Compound & Symmetry & System & Functional & Remark & Result \\
\hline
stannite-type Cu$_2$CoSnS$_4$ & - & Fe dopant on a Co site, substituted fraction x = 1/4 & WC & - & M$_{tot}$ per cell 0.989 μB; highest spin magnetic moment among all atomic sites 3.155 μB \\
monoclinic Mg$_4$S$_2$TeSe & Pm & - & PET-MAD-S 1.6+D3(BJ) (machine-learned potential) & - & formation energy -1.46 eV per atom \\
trigonal TiReSi & P31m & Ag dopant on a Re site, substituted fraction x = 1/9 & PET-OMat-S (machine-learned potential) & - & substitution energy E$_{sub}$ 1.81 eV \\
monoclinic In$_3$AlN$_4$ & Pm & Zn dopant on an Al site, substituted fraction x = 1/4 & optB86b-vdW & doubtful: it includes the strain energy of another functional's geometry & substitution energy E$_{sub}$ 4.02 eV \\